Calculated properties

gaseous tBuBr (name: tert-butyl bromide) was studied in B2GP-PLYP-D3(BJ)//ωB97X-D3(BJ), where its vertical ionization potential equals 9.89 eV.
gaseous ZnEt(OtBu) (name: (tert-butoxo)(ethyl)zinc) was studied in B2GP-PLYP-D3(BJ)//ωB97X-D3(BJ) (remark: not checked against measurements), where its vertical ionization potential equals 9.15 eV and its ionization energy (adiabatic) equals 8.72 eV.
Within r2SCAN-D4//ωB97X-D3(BJ), gaseous MoEt (name: ethylmolybdenum) (remark: not checked against measurements) is found to have a vertical ionization potential of 7.35 eV, an ionization energy (adiabatic, cation rearranged) of 6.77 eV, an EA_v of 0.31 eV, an adiabatic electron affinity (AEA) of 0.33 eV and an anion vertical detachment energy of 0.33 eV.
Within ωB97M-V//ωB97X-D3(BJ), gaseous BF3(NH3) (name: amminetrifluoroboron) (remark: not checked against measurements; unsure, as CCSD(T) disagrees) is found to have a vertical ionization potential of 13.19 eV.
gaseous BH3(PMe3) (name: trihydrido(trimethylphosphine)boron) was studied in ωB97M-V//ωB97X-D3(BJ) (remark: not checked against measurements), where its vertical ionization potential equals 9.97 eV and its ionization energy (adiabatic) equals 8.73 eV.
Within B2GP-PLYP-D3(BJ)//ωB97X-D3(BJ), gaseous VMe3 (name: trimethylvanadium) (remark: not checked against measurements; spin-contaminated) is found to have a vertical ionization potential of 8.16 eV.
gaseous SeF6 (name: selenium hexafluoride) was studied in PBE0-D3(BJ)//ωB97X-D3(BJ) (remark: not checked against measurements), where its vertical ionization potential equals 15.10 eV, its IP_ad (cation is a complex of weakly interacting fragments) equals 14.21 eV, its EA_v equals 1.67 eV and its anion vertical detachment energy equals 4.60 eV.
Within ωB97M-V//ωB97X-D3(BJ), gaseous MoOCl(OMe) (name: chloro(methoxo)oxomolybdenum) (remark: not checked against measurements) is found to have a vertical ionization potential of 8.73 eV, an ionization energy (adiabatic) of 8.30 eV, an EA_v of 1.41 eV, an adiabatic electron affinity (AEA) of 1.59 eV and an anion vertical detachment energy of 1.75 eV.
Within PBE0-D3(BJ)//ωB97X-D3(BJ), gaseous Ru(NMe2) (name: (dimethylamido)ruthenium) (remark: not checked against measurements; not a one-electron transition, so may not be a spectrum's first strong band) is found to have a vertical ionization potential of 6.70 eV.
Within PBE0-D3(BJ)//ωB97X-D3(BJ), gaseous GaH(AsH3) (name: (arsine)hydridogallium) (remark: not checked against measurements) is found to have a vertical ionization potential of 7.71 eV, an ionization energy (adiabatic) of 7.31 eV, an EA_v of 0.20 eV, an adiabatic electron affinity (AEA) of 0.34 eV and an anion vertical detachment energy of 0.41 eV.
gaseous InH(OiPr) (name: hydrido(isopropoxo)indium) was studied in r2SCAN-D4//ωB97X-D3(BJ) (remark: not checked against measurements), where its vertical ionization potential equals 7.62 eV, its ionization energy (adiabatic) equals 6.78 eV, its EA_v equals 1.19 eV, its adiabatic electron affinity (AEA) equals 1.76 eV and its anion vertical detachment energy equals 2.10 eV.
gaseous PbOCl (name: chlorooxolead) was studied in ωB97M-V//ωB97X-D3(BJ) (remark: not checked against measurements), where its vertical ionization potential equals 10.29 eV, its ionization energy (adiabatic, cation rearranged) equals 8.33 eV, its adiabatic electron affinity (AEA) equals 2.97 eV and its anion vertical detachment energy equals 3.43 eV.
Within r2SCAN-D4//ωB97X-D3(BJ), gaseous SiH3(hfac) (name: (hexafluoroacetylacetonato)silane) (remark: not checked against measurements) is found to have a vertical ionization potential of 10.08 eV, an IP_ad (cation is a complex of weakly interacting fragments) of 9.06 eV, an EA_v of 1.27 eV, an adiabatic electron affinity (AEA) of 2.24 eV and an anion vertical detachment energy of 2.78 eV.
Within CCSD(T)//ωB97X-D3(BJ), gaseous SnOBr2 (name: dibromooxotin) (remark: not checked against measurements) is found to have a vertical ionization potential of 10.15 eV, an ionization energy (adiabatic) of 9.70 eV, an EA_v of 1.70 eV, an adiabatic electron affinity (AEA) of 2.92 eV and an anion vertical detachment energy of 3.98 eV.
Within ωB97M-V//ωB97X-D3(BJ), gaseous P(O)H (name: hydridooxophosphorus) (remark: not checked against measurements) is found to have a vertical ionization potential of 10.35 eV, an ionization energy (adiabatic) of 10.30 eV, an EA_v of 0.86 eV, an adiabatic electron affinity (AEA) of 1.00 eV and an anion vertical detachment energy of 1.09 eV.
gaseous GeMeCl2 (name: dichloro(methyl)germanium) was studied in ωB97M-V//ωB97X-D3(BJ) (remark: not checked against measurements), where its vertical ionization potential equals 8.78 eV, its ionization energy (adiabatic) equals 7.65 eV, its EA_v equals 2.00 eV, its adiabatic electron affinity (AEA) equals 2.91 eV and its anion vertical detachment energy equals 3.50 eV.